Computed values

Compound; Symmetry; Method; Result
Ni2SnP; Pnma; r²SCAN; "mass density 7.65 g/cc; energy relative to competing phases -2 meV/atom; atomisation energy per atom 4.38 eV atom⁻¹; density of states at the Fermi energy 0.30 per eV per atom"
NaNiH3; Pm-3m; r2SCAN linear response; "linear-response magnon bandwidth W 630 meV; Curie-Weiss temperature from linear response -1084 K; spin-wave velocity vsw from linear-response theory 205.6 km/s"